Simulation summary

AgCu₄NiSn₂ (Pm)
functional: SevenNet-0 (machine-learned potential)
enthalpy of formation: 0.0 eV atom⁻¹

CrPt₂Cd (P4/mmm)
functional: BEEF-vdW
enthalpy of formation: -0.3 eV atom⁻¹

Ca₂Al₂Te₅ (P3̄m1)
functional: r2SCAN
remark: doubtful: it includes the strain energy of another functional's geometry
enthalpy of formation: -1.1 eV atom⁻¹

VMo2PtSe8 (P2/m)
functional: r2SCAN+rVV10
enthalpy of formation: -0.5 eV atom⁻¹